Calculations on V₂Ti₄ZrN₇ [R3m] (under biaxial strain of -1% in the (0001) plane) with GGA-PBE (remark: doubtful) yield an elastic strain energy of 3.083 meV/atom.
Calculations on NbTa₂N₃ [P3] (uniaxially strained by -2.4% along [112̄0], zero transverse strain) with r²SCAN (remark: doubtful) yield an elastic strain energy of 11.98 meV/atom.
Calculations on B20 RuGe (under biaxial strain of -3% in the (001) plane) with GGA-PBEsol yield an elastic strain energy of 21.84 meV/atom and an avg. in-plane stress (+ = tension) of -8.433 GPa.
Calculations on a 2D form of MoSeTe (strained +3% along both in-plane axes) with Stillinger-Weber (force field) yield an elastic strain energy of 20.96 meV/atom and an average in-plane stress (tensile positive) of 3.071 N/m.
With GGA-PBEsol, we obtain for SnTiCd₂O₆ [R3] (under biaxial strain of +0.8% in the (0001) plane) an elastic strain energy of 1.066 meV/atom and an avg. in-plane stress (+ = tension) of 2.368 GPa.
With SevenNet-l3i5 (machine-learned potential), we obtain for Ni₂GeSi [Pmc2₁] (under biaxial strain of -1.5% in the (001) plane) an elastic strain energy of 2.280 meV/atom and an avg. in-plane stress (+ = tension) of -1.914 GPa.
With MACE-MPA-0+D3(BJ) (machine-learned potential), we obtain for cubic Na₃SbS₄ (shear strain of +4.5% between the [001] and [110] directions) an elastic strain energy of 0.805 meV/atom and a shearing stress of 0.255 GPa.
With GGA-PBEsol, we obtain for GaAlP2 [R3m] (+1.5% biaxial strain in the (0001) plane) an elastic strain energy of 5.124 meV/atom and an avg. in-plane stress (+ = tension) of 2.735 GPa.
Calculations on rutile GeO2 [P42/mnm] (-0.8% biaxial strain in the (001) plane) with PET-OMat-S+D3(BJ) (machine-learned potential) yield an elastic strain energy of 1.353 meV/atom and an avg. in-plane stress (+ = tension) of -2.872 GPa.
Calculations on MgSiO₃ [R32] (under uniaxial strain of +1.2% in the [11̄00] direction) with MACE-MPA-0+D3(BJ) (machine-learned potential) yield an elastic strain energy of 1.121 meV/atom and a uniaxial normal stress (compression negative) of 3.394 GPa.
Calculations on h-MgO [P63/mmc] (+2.25% uniaxial strain along [0001]) with AM05 yield an elastic strain energy of 3.526 meV/atom and a uniaxial normal stress (compression negative) of 4.310 GPa.
With PET-OMat-S (machine-learned potential), we obtain for Zn₂CdMgO₄ [Cm] (under uniaxial strain of -1.5% in the [010] direction) an elastic strain energy of 1.005 meV/atom and a uniaxial normal stress (compression negative) of -1.591 GPa.
Calculations on SrSn2As2 [R-3m] (+1.6% biaxial strain in the (0001) plane) with revPBE+D3(BJ) yield an elastic strain energy of 4.450 meV/atom and an avg. in-plane stress (+ = tension) of 1.629 GPa.
Calculations on Zr₂HfO₆ [C2] (under uniaxial strain of +2.4% in the [100] direction) with GGA-PBE yield an elastic strain energy of 1.798 meV/atom and a uniaxial normal stress (compression negative) of 0.969 GPa.
Calculations on SnSi₃O₈ [Immm] (under biaxial strain of -1.5% in the (010) plane) with r2SCAN+D3(BJ)-ATM yield an elastic strain energy of 8.838 meV/atom and an avg. in-plane stress (+ = tension) of -11.07 GPa.
With PET-MAD-S 1.6 (machine-learned potential), we obtain for VInC₂ [P3m1] (under uniaxial strain of +2% in the [0001] direction) an elastic strain energy of 2.784 meV/atom and a uniaxial normal stress (compression negative) of 3.301 GPa.
With MACE-MPA-0 (machine-learned potential), we obtain for Ti₈Si₅Ge₃ [Pm] (under uniaxial strain of +2% in the [010] direction) an elastic strain energy of 2.102 meV/atom and a uniaxial normal stress (compression negative) of 2.214 GPa.
Calculations on C15 TaV2 [Fd-3m] (+1.5% uniaxial strain along [001]) with GGA-PBE yield an elastic strain energy of 1.188 meV/atom and a uniaxial normal stress (compression negative) of 1.948 GPa.
With GGA-PBEsol, we obtain for TiSi2O6 [C222] (-2% biaxial strain in the (001) plane) an elastic strain energy of 3.991 meV/atom and an avg. in-plane stress (+ = tension) of -1.998 GPa.
With r²SCAN, we obtain for GaAuMn₆C₂ [P4/mmm] (under biaxial strain of +0.5% in the (100) plane) (remark: doubtful: it includes the strain energy of another functional's geometry) an elastic strain energy of -2.578 meV/atom.
Calculations on FeTeSe [Pmn2₁] (under biaxial strain of +2% in the (001) plane) with PET-OMat-S (machine-learned potential) yield an elastic strain energy of 11.33 meV/atom and an avg. in-plane stress (+ = tension) of 4.630 GPa.
With rigid-ion Morse (force field), we obtain for TiZrBa₂O₆ [Pmm2] (under uniaxial strain of +1.6% in the [100] direction) (remark: doubtful) an elastic strain energy of 2.684 meV/atom and a uniaxial normal stress (compression negative) of 3.782 GPa.
With MACE-MPA-0 (machine-learned potential), we obtain for Al₅Ag₂Ni [Pmm2] (under biaxial strain of +2.4% in the (001) plane) an elastic strain energy of 5.775 meV/atom and an avg. in-plane stress (+ = tension) of 2.491 GPa.
With PET-OMat-S (machine-learned potential), we obtain for Ti₂Zr₃HfN₆ [Cm] (under biaxial strain of -0.5% in the (001) plane) an elastic strain energy of 0.879 meV/atom and an avg. in-plane stress (+ = tension) of -2.465 GPa.
With PET-OMat-S (machine-learned potential), we obtain for Y₂O₃ [R3̄c] (-2.4% (112̄0) biaxial strain, out-of-plane dimension fixed) an elastic strain energy of 16.70 meV/atom and an avg. in-plane stress (+ = tension) of -7.946 GPa.
Calculations on GeSc₂Se₂Te₂ [Imm2] (under uniaxial strain of +0.5% in the [010] direction) with GGA-PBEsol yield an elastic strain energy of 0.221 meV/atom and a uniaxial normal stress (compression negative) of 0.729 GPa.
Calculations on Si5Ge3Sn2 [R3m] (+0.75% biaxial strain in the (0001) plane) with PET-OMat-S (machine-learned potential) yield an elastic strain energy of 1.187 meV/atom and an avg. in-plane stress (+ = tension) of 1.026 GPa.
With MACE-MPA-0 (machine-learned potential), we obtain for AuTh [Cmcm] (+1.5% (001) biaxial strain, out-of-plane dimension fixed) an elastic strain energy of 6.682 meV/atom and an avg. in-plane stress (+ = tension) of 2.635 GPa.
Calculations on ZrCl₃ [P6₃/mcm] (under uniaxial strain of -0.75% in the [11̄00] direction) with LDA yield an elastic strain energy of 0.103 meV/atom and a uniaxial normal stress (compression negative) of -0.235 GPa.
With MEAM (force field), we obtain for Fe15Co [Pm-3m] (+2% uniaxial strain along [001]) an elastic strain energy of 1.722 meV/atom and a uniaxial normal stress (compression negative) of 2.287 GPa.
Calculations on Ga₂InP₃ [I4̄m2] (under uniaxial strain of -2.4% in the [100] direction) with GFN1-xTB (tight binding) yield an elastic strain energy of 4.212 meV/atom and a uniaxial normal stress (compression negative) of -2.431 GPa.
Calculations on TiWO5 [Pmn21] (+1% biaxial strain in the (010) plane, other dimensions held) with PET-OMat-S (machine-learned potential) yield an elastic strain energy of 3.656 meV/atom and an avg. in-plane stress (+ = tension) of 4.196 GPa.